Computed values

Within r2SCAN, monoclinic NaAlMo₂O₈ (space group C2/c) is found to have a position of the strongest infrared absorption band of 895 cm-1, a maximum IR mode intensity of 1595 km/mol, a sum of IR intensities of 9154 km/mol and a frequency of the highest polar LO mode of 1012 cm-1.

tetragonal ZrTaVO₆ (space group P4₂nm) was studied in r2SCAN+U and HSE06, where its position of the strongest infrared absorption band equals 521 cm-1, its maximum IR mode intensity equals 2045 km/mol, its sum of IR intensities equals 13807 km/mol and its frequency of the highest polar LO mode equals 804 cm-1.

tetragonal CuInGeS₄ (space group I-4) was studied in r2SCAN, where its position of the strongest infrared absorption band equals 304 cm-1, its maximum IR mode intensity equals 650 km/mol, its sum of IR intensities equals 1772 km/mol and its frequency of the highest polar LO mode equals 397 cm-1.

Within r2SCAN+rVV10 and r2SCAN, tetragonal Ag₂CdSnS₄ (space group I-42m) is found to have a position of the strongest infrared absorption band of 329 cm-1, a maximum IR mode intensity of 615 km/mol, a sum of IR intensities of 1918 km/mol and a frequency of the highest polar LO mode of 356 cm-1.

Within r2SCAN, tetragonal Mg₂SeS (space group P-4m2) is found to have a position of the strongest infrared absorption band of 321 cm-1, a maximum IR mode intensity of 639 km/mol, a sum of IR intensities of 1344 km/mol and a frequency of the highest polar LO mode of 394 cm-1.

orthorhombic K₂PdO₂ (space group Immm) was studied in r2SCAN, where its position of the strongest infrared absorption band equals 462 cm-1, its maximum IR mode intensity equals 1255 km/mol, its sum of IR intensities equals 1964 km/mol and its frequency of the highest polar LO mode equals 604 cm-1.

Within r2SCAN, orthorhombic Rb(HF)(H₂PO₄) (space group Pna2₁) is found to have a position of the strongest infrared absorption band of 2680 cm-1, a maximum IR mode intensity of 2975 km/mol, a sum of IR intensities of 16100 km/mol and a frequency of the highest polar LO mode of 2883 cm-1.

Within r2SCAN, tetragonal MgCdZn₂S₄ (space group I-42m) is found to have a position of the strongest infrared absorption band of 267 cm-1, a maximum IR mode intensity of 1066 km/mol, a sum of IR intensities of 2425 km/mol and a frequency of the highest polar LO mode of 401 cm-1.

Within PBEsol+U, triclinic Ca₂Ru₇O₁₈ (space group P-1) is found to have a position of the strongest infrared absorption band of 636 cm-1, a maximum IR mode intensity of 4794 km/mol, a sum of IR intensities of 33458 km/mol and a frequency of the highest polar LO mode of 779 cm-1.

Within r2SCAN+rVV10 and r2SCAN, tetragonal Ca₄Sb₂S (space group I-42d) is found to have a position of the strongest infrared absorption band of 200 cm-1, a maximum IR mode intensity of 476 km/mol, a sum of IR intensities of 2753 km/mol and a frequency of the highest polar LO mode of 257 cm-1.

Within r2SCAN+rVV10 and r2SCAN, tetragonal CuAuGa₂Te₄ (space group I-4) is found to have a position of the strongest infrared absorption band of 204 cm-1, a maximum IR mode intensity of 417 km/mol, a sum of IR intensities of 982 km/mol and a frequency of the highest polar LO mode of 218 cm-1.

monoclinic SrMoF₇ (space group P2₁) was studied in r2SCAN+U and HSE06, where its position of the strongest infrared absorption band equals 519 cm-1, its maximum IR mode intensity equals 665 km/mol, its sum of IR intensities equals 2759 km/mol and its frequency of the highest polar LO mode equals 682 cm-1.